{"formula": "neutral Ga–N bond hydrolysis in Ga(OH)2(H2O)–NHGa(OH)2(H2O) (GaN cluster model) in water", "case": "hydrolysis pathway, in pure water, 3 extra water molecules treated explicitly", "xc": "ωB97M-V/SMD//B3LYP-D4", "remark": "this method missed its lab check; the metal has fewer neighbors than in many solids, so may react far more easily than its film; the metal may hold too few waters; ωB97M-V's barriers on metals are below measured ones; forms with a further bridge, which can be much lower, were left out", "largest free energy barrier at 25 °C measured from the reactants or any preceding minimum [kJ mol⁻¹]": 60.5, "decadic logarithm of the Eyring–Polanyi rate per bond in s⁻¹ at 25 °C in neat water": 2.2}
{"formula": "aqueous cleavage of the Sn-O bond of Sn(OH)3-OZn(OH)(H2O)2 (a cluster model of an oxide of In, Ga, Zn or Sn, such as IGZO or ITO) by HF", "case": "microsolvated by 3 extra waters, 1 mol/L etchant, metal binds the entering ligand first", "xc": "ωB97M-V/C-PCM//B3LYP-D4", "remark": "this method missed its lab check; the metal has fewer neighbors than in many solids, so may react far more easily than its film; the metal may hold too few waters; ωB97M-V's barriers on metals are below measured ones; forms with a further bridge, which can be much lower, were left out", "largest free energy barrier at 25 °C measured from the reactants or any preceding minimum [kJ mol⁻¹]": 70.5, "log₁₀(k_TST/s⁻¹) per bond (25 °C, [etchant] = 1 M)": 0.4}
{"formula": "aqueous cleavage of the Si-Si bond of SiH2-SiH2 in the ring SiH2(SiH2)3 (a cluster model of amorphous silicon) by HF", "case": "3 additional explicit H₂O, etchant at 1 mol L⁻¹, associative reaction path", "xc": "r2SCAN-D4/SMD//B3LYP-D4", "remark": "this method missed its lab check", "largest free energy barrier at 25 °C measured from the reactants or any preceding minimum [kJ mol⁻¹]": 68.1, "log₁₀(k_TST/s⁻¹) per bond (25 °C, [etchant] = 1 M)": 0.9}
{"formula": "aqueous reaction Si(NH2)2(OH)-NHSiH3 + NH2O⁻ (Si–N scission, SiN_x cluster model)", "case": "3 additional explicit H₂O, etchant at 1 mol L⁻¹, associative reaction path", "xc": "ωB97M-V/SMD//B3LYP-D4", "remark": "this method missed its lab check; ωB97M-V's Si-N barriers are far below those from measured etch rates", "largest free energy barrier at 25 °C measured from the reactants or any preceding minimum [kJ mol⁻¹]": 59.9, "log₁₀(k_TST/s⁻¹) per bond (25 °C, [etchant] = 1 M)": 2.3, "per-bond log_10(k_TST/L mol⁻¹ s⁻¹) at 25 °C in the dilute limit": 4.2}
{"formula": "the aqueous cleavage of the Si-O bond of Si(OPO(OH)2)(OSiH3)2-OSiH3 (a cluster model of SiO2) by OH⁻", "case": "3 further explicit waters, etchant at 1 mol/L, an alternative to the lowest path found, associative path", "xc": "r2SCAN-D4/SMD//B3LYP-D4", "remark": "this method missed its lab check", "largest free energy barrier at 25 °C measured from the reactants or any preceding minimum [kJ mol⁻¹]": 50.8}
{"formula": "Si–O bond cleavage in Si(OH)3-OSiH3 (SiO2 cluster model) by acetic acid in aqueous solution", "case": "3 additional explicit H₂O, etchant at 1 mol L⁻¹, associative reaction path", "xc": "LC-ωPBE-D3(BJ)/SMD//B3LYP-D4", "remark": "this method missed its lab check", "largest free energy barrier at 25 °C measured from the reactants or any preceding minimum [kJ mol⁻¹]": 80.1, "log₁₀(k_TST/s⁻¹) per bond (25 °C, [etchant] = 1 M)": -1.2}
{"formula": "aqueous cleavage of the Si-H bond of Si(OSiH3)3-H (a cluster model of silicon's native oxide) by water (helped by HF)", "case": "3 additional explicit H₂O, etchant at 1 mol L⁻¹, associative reaction path", "xc": "r2SCAN-D4/SMD//B3LYP-D4", "remark": "this method missed its lab check", "largest free energy barrier at 25 °C measured from the reactants or any preceding minimum [kJ mol⁻¹]": 95.0, "log₁₀(k_TST/s⁻¹) per bond (25 °C, [etchant] = 1 M)": -3.8}
{"formula": "the aqueous cleavage of the Si-H bond of SiH2(GeH3)-H (a cluster model of SiGe) by OH⁻", "case": "3 further explicit waters, etchant at 1 mol/L, associative path", "xc": "r2SCAN-D4/SMD//B3LYP-D4", "remark": "this method missed its lab check", "largest free energy barrier at 25 °C measured from the reactants or any preceding minimum [kJ mol⁻¹]": 63.5, "log₁₀(k_TST/s⁻¹) per bond (25 °C, [etchant] = 1 M)": 1.7}